First-principles data

Q: What does r²SCAN ΔSCF on r²SCAN+rVV10 geometries give for a surface Mo atom (bonded to H and 10 Mo, and to 2 B of the adsorbate; level with the adsorbate-free surface's top heavy atom) beside reacted B2H6 (split into B2H5 (on Mo) and H (on Mo)) on adsorbate-free Mo(110) (coverage 0.89 per nm²) (remark: its lab check passed, but had no case like this; other products may be lower)?
A: The binding energy Eb of the molybdenum 3d5/2 level with respect to the Fermi energy after calibration to one experimental line is 227.67 eV, the ΔBE(Mo 3d5/2) vs. the substrate peak is -0.23 eV, the Mo 3d5/2 initial-state shift vs. the substrate line is -0.19 eV and the relaxation contribution to the Mo 3d5/2 chemical shift with respect to the substrate peak is -0.04 eV.

Task: estimate the r²SCAN ΔSCF result for a Mo atom (bonded to 2 O at 2.10 to 2.28 Å, 1 N at 2.11 Å and 4 Mo at 2.77 to 3.27 Å; bonded to the added N; in the electrode's outer plane) at interstitial N (1.3 Å outside the electrode's outer plane) in a stack of Mo(110)–amorphous Al2O3–Mo(110) junction with O added at an areal density of 6.2 nm⁻² (remark: atoms' shifts narrowly missed their lab check; one small model of the interface; the stack has a lower, rebuilt form; includes a wider rearrangement of the stack).
Answer: binding energy of the molybdenum 3d5/2 core level from the Fermi energy, calibrated using one experimental line 228.58 eV and Mo 3d core-level shift relative to the mean binding energy inside the defect-free electrode 0.51 eV

Task: estimate the r²SCAN ΔSCF on r²SCAN+rVV10 geometries result for a Mo atom (in ClMoO2; bonded to 2 O and Cl, and to 2 O of the surface) of reacted MoO2Cl2 (split into ClMoO2 (on Hf and O) and Cl (on Hf)) on clean (001) face of HfO2 in the monoclinic phase (coverage 0.95 per nm²) (remark: its lab check passed, but had no case like this; the surface is metastable, as it has a lower form; its calibration, in a metal, may not carry over; other products may be lower; less sure, as electrons probably drifted into a level that the hole pulls down; functionals disagree widely; less sure for a transition metal in a compound).
Answer: Mo 3d5/2 binding energy (referenced to the vacuum level of the adsorbate-free surface, calibrated to one measured line) 237.95 eV